Al(CH₃)₂Cl adsorbate on the IrAl(110) slab with mixed Al–Ir termination and a pre-existing F adlayer of 9.8 atoms/nm², A = 1.02 nm²
functional: rev-vdW-DF2
remark: the surface itself rearranges; the layer rearranges into a higher form than its reference, and a lower one may exist; an adsorbed state may be short-lived; it may split as it lands; the layer has a lower arrangement that the search missed; the search may have missed a lower arrangement of the layer; may include a further rebuilding of the surface
smallest bond length between Al of the adsorbate and Ir of the surface: 2.74 Å
shortest Al-Al bond length at the adsorbate/surface interface: 2.88 Å
smallest bond length between C of the adsorbate and Ir of the surface: 2.27 Å
smallest bond length between C of the adsorbate and Al of the surface: 2.39 Å
smallest bond length between H of the adsorbate and Al of the surface: 2.00 Å
smallest bond length between Cl of the adsorbate and Ir of the surface: 2.44 Å